Computed values

[rVV10] ScSe2 (P-1), sheet, 1 layer (remark: doubtful): reciprocal of the direction-averaged inverse hole effective mass = 0.829 mₑ
[DFT-r2SCAN] HfTi3Ni2Si4 (Amm2): ΔH_f = -0.8 eV atom⁻¹
[MACE-MPA-0 (machine-learned potential)] CoNiAu2Sn8 (I4/mmm): bulk elastic modulus = 76 GPa
[r²SCAN+D4+SOC] orthorhombic Cu2ZnSiS4, substitutional carbon impurity at the silicon site, 1 out of 4: ΔE_sub = 4.2 eV
[r²SCAN+SOC] RuPtO4 (P21/c), (010) surface, 4.5 Å film: electron work function = 6.3 eV
[DFT-PBEsol] α-PbO2-type SnO2 (Pbcn), substitutional rhenium impurity at the tin site, 1 out of 8 (remark: doubtful: the moment doesn't fit the electron count, so bands are partly filled on this k-mesh): cell spin magnetic moment = 2.799 Bohr magnetons, maximum spin magnetic moment on a single atom = 1.442 Bohr magnetons
[DFT-HSE06] InGa3Al4As8 (C2): calculated VBM–CBM gap = 1.7 eV
[DFT-PBEsol] tetragonal MgCoB (P4/nmm), neutral cobalt antisite on the boron site, supercell size: 24 atoms, reference: pure elements: E_f = 2.6 eV
[PBEsol+U] Rb2CrCl4 (I4/mmm), (100) surface, 9.9 Å film: near-Fermi-level density of states (DOS, window half-width ≈ 0.2 eV) = 0.097 states/eV per atom, spin polarization around the Fermi energy = 100 %, maximum spin magnetic moment on a single atom = 3.904 Bohr magnetons
[rVV10] tetragonal AuAg2In (I-4m2) (remark: doubtful: it includes the strain energy of another functional's geometry): ΔH_f = -0.1 eV atom⁻¹
[DFT-PBEsol] rhombohedral Ca4La (R-3m): bulk elastic modulus = 20 GPa
[r²SCAN+rVV10] monoclinic NiCuS4 (C2/c): unit-cell edge length a = 12.18 Å, unit-cell edge length b = 6.978 Å, c = 5.403 Å, mass density = 4.007 g/cm3, average distance from each atom to its closest neighbor = 2.112 Å, conventional unit cell angle β = 115.3 deg
[DFT-r2SCAN] tetragonal Ba2ZnAl7 (P-4m2): unit-cell edge length a = 4.539 Å, c = 11.34 Å
[DFT-PBEsol] hexagonal MgNi2In (P63/mmc), (10-10)-oriented surface, thickness t = 3.7 Å: near-Fermi-level density of states (DOS, window half-width ≈ 0.2 eV) = 0.852 states/eV per atom
[DFT-PBEsol] orthorhombic BaAu2GaSi (Cmme), substitutional silver impurity at the gold site (4-fold site), 1 out of 12: ΔE_sub = 0.5 eV
[HISS] monoclinic Ru5Rh7 (P2/m), substitutional nickel impurity at the rhodium site (next to 5 Rh and 7 Ru), 1 out of 14: near-Fermi-level density of states (DOS, window half-width ≈ 0.4 eV) = 0.701 states/eV per atom
[DFT (LDA)] rhombohedral SrGe2As2 (R-3m), nanosheet, 1-layer-thick film: cleaving energy = 0.9 J/m²
[r²SCAN+SOC] tetragonal Y4SiGeS2 (I-4m2), (1 0 0)-oriented surface, thickness t = 11.3 Å: electron work function = 3.7 eV
[DFT-HSE06] monoclinic RbZnInAs2 (C2/m), (1 0 0)-oriented surface, thickness t = 13.5 Å: conduction band minimum below the vacuum level = 3.1 eV
[r²SCAN+SOC] tetragonal Sc2Ir5P2 (P4/mmm), substitutional silver impurity at the iridium site (14-fold site), 1 out of 20 (remark: doubtful: it includes the strain energy of another functional's geometry): ΔE_sub = 0.5 eV
[DFT (LDA)] Mg2CdSe3 (Cc), (010) surface, 19.0 Å film: VBM depth below vacuum = 6.3 eV
[DFT-PBEsol] monoclinic Ta2V2C3 (C2/m), (0 0 1)-oriented surface, thickness t = 5.0 Å: electron work function = 4.0 eV
[LDA+U] trigonal Zr3S4Se2 (P-3m1), substitutional vanadium impurity at the zirconium site (next to 6 S), x_V = 16.7% (remark: doubtful: the moment doesn't fit the electron count, so bands are partly filled on this k-mesh): cell spin magnetic moment = 1.154 Bohr magnetons, maximum spin magnetic moment on a single atom = 1.396 Bohr magnetons
[AM05] L12 Mn3Pt (Pm-3m): near-Fermi-level density of states (DOS, window half-width ≈ 0.4 eV) = 1.278 states/eV per atom, spin polarization around the Fermi energy = -27.71 %, maximum spin magnetic moment on a single atom = 3.575 Bohr magnetons; vs experimental value: ordered moment = 3 μB (cubic, for Mn, 77 K)